At the DD-r²SCANH level, B3O4F [Ama2, no. 40] shows a calculated E_g of 12.86 eV.